Crystal; Symmetry; Method; Largest electrons' part of the Pockels coefficient [pm/V]
Ba3GeO5; R3m; r2SCAN meta-GGA; 1.88
GaTiTaO6; P42nm; r2SCAN meta-GGA; 0.46
Ca4PrO(BO3)3; Cm; r2SCAN meta-GGA; 1.00
AlVO4; C2221; r2SCAN meta-GGA; 2.12